Simulation summary

We ran vdW-DF2 on trigonal Mo₂S₅SeV [P3m1, no. 156] and found that its net magnetic moment is 0.10 μB/atom.
We ran hybrid DFT (HSE06) on tetragonal Al₆Co₄NbTa [I4/mmm, no. 139] (under biaxial strain of +0.5% in the (100) plane) and found that its theoretical band gap is 0.00 eV.
When tetragonal Bi₂GaIn [I4̄2d, no. 122] is calculated with vdW-DF-cx, the density of states within about 0.2 eV of the Fermi level is 0.093 states/eV per atom.
We ran MGGAC on 2H-S₂Sn [P3̄m1, no. 164] and found that its theoretical band gap is 2.29 eV. In experiments on it, the band gap is 2.22 eV (CdI2 type, single crystal, 300 K, indirect, allowed transitions, optical absorption).